Computed values

compound & space group & theory & remark & net magnetization [μB/atom] \\
\hline
HfTe5 & Cmcm & vdW-DF3-opt2 & - & 0.00 \\
triclinic As$_7$Cu$_{20}$GeO$_{40}$ & P1 & r2SCAN+U & the magnetic order is undecided & 0.04 \\
tetragonal NiO$_2$Rb$_2$ & I4/mmm & r2SCAN+U+rVV10 & - & 0.00 \\
cubic Sc$_2$Se$_4$Sn & Fd$\bar{3}$m & r2SCAN+rVV10 & - & 0.00 \\